{"compound": "Sn₂VTa", "space_group": "I4mm", "method": "MS-B86bl", "enthalpy of formation [eV per atom]": -0.01}
{"compound": "NbZr₃O₈", "space_group": "P4̄3m", "method": "SCAN", "enthalpy of formation [eV per atom]": -3.52}
{"compound": "In4PN3", "space_group": "Cm", "method": "DFT (PBEsol)", "enthalpy of formation [eV per atom]": 0.08}
{"compound": "TaGeAs", "space_group": "P3₂12", "method": "DFT-LDA", "enthalpy of formation [eV per atom]": -0.24}
{"compound": "Ag₂IrY₃", "space_group": "P3̄m1", "method": "BEEF-vdW", "enthalpy of formation [eV per atom]": -0.52}
{"compound": "Co₄NiNb", "space_group": "F4̄3m", "method": "DFT (PBEsol)", "enthalpy of formation [eV per atom]": -0.08}
{"compound": "YTlSnI6", "space_group": "P312", "method": "DFT (PBEsol)", "enthalpy of formation [eV per atom]": -1.13}
{"compound": "Nb₂WCN₂", "space_group": "Amm2", "method": "hybrid DFT (HSE06)", "remark": "doubtful: it includes the strain energy of another functional's geometry", "enthalpy of formation [eV per atom]": -0.84}
{"compound": "Zn₄MgSe₂Te₃", "space_group": "R3m", "method": "r²SCAN+SOC", "remark": "doubtful: it includes the strain energy of another functional's geometry", "enthalpy of formation [eV per atom]": -0.77}
{"compound": "Sn₃GeSi", "space_group": "R3m", "method": "hybrid DFT (HSE06)", "enthalpy of formation [eV per atom]": 0.09}
{"compound": "V₂BiLuO₈", "space_group": "I4̄m2", "method": "DFT (r2SCAN)", "enthalpy of formation [eV per atom]": -2.70}
{"compound": "Pd₂Pt₂Te₆SeS", "space_group": "Cm", "method": "HSE06+D3(BJ)", "enthalpy of formation [eV per atom]": -0.44}